First-principles data

Task: estimate the hybrid DFT (HSE06) result for Sc2Ta3N7 (space group C2/m).
Answer: computed band gap 1.39 eV